FeMo3S4 (space group P-1), (001) surface, ending in Fe over S
functional: r²SCAN
azimuthally averaged tensile surface stress: -1.1 N/m

L12 MgAg$_3$(110), top layer half a plane of Ag, then MgAg
functional: r²SCAN
azimuthally averaged tensile surface stress: 0.7 N/m

MnTe2S6 (space group C2/m), (100) surface, ending in S over Te
functional: r2SCAN+rVV10
azimuthally averaged tensile surface stress: 0.2 N/m

blue gold (AuIn$_2$), (110)-oriented surface, top layer half a plane of AuIn$_2$, then AuIn$_2$
functional: r²SCAN
azimuthally averaged tensile surface stress: 0.8 N/m

In1 P3(0001) (space group R$\bar{3}$m), top layer In, then 3 P
functional: r²SCAN
azimuthally averaged tensile surface stress: 0.4 N/m

In1 S3 Si1(10$\bar{1}$3) (space group P$\bar{3}$1m), top layer S, then S, half a plane of Si, S, In, S and S
functional: r2SCAN+rVV10
azimuthally averaged tensile surface stress: 0.2 N/m

hexagonal K$_2$GeF$_6$(10$\bar{1}$0) (space group P6$_3$mc), top layer half a plane of K, then F
functional: r²SCAN
azimuthally averaged tensile surface stress: -0.3 N/m

NaCl-type SnP(110), top layer half a plane of SnP, then SnP
functional: r²SCAN
azimuthally averaged tensile surface stress: 0.8 N/m

As1 Cu1 O3(2$\bar{1}$$\bar{1}$9) (space group R$\bar{3}$), top layer O, then Cu$_2$As$_2$O$_4$
functional: r²SCAN
azimuthally averaged tensile surface stress: 0.0 N/m

Br5 Cs2 Tl1(001) (space group Pnma), top layer CsBr$_3$, then Tl
functional: r2SCAN+rVV10
azimuthally averaged tensile surface stress: 0.0 N/m

PaCl4 (space group I41/amd), (112) surface, ending in Cl over Cl and Pa
functional: r2SCAN+rVV10
azimuthally averaged tensile surface stress: 0.3 N/m

Ag6 F12 V1(0001) (space group R$\bar{3}$), top layer 3 F, then 3 F and 3 Ag
functional: r²SCAN
azimuthally averaged tensile surface stress: 0.5 N/m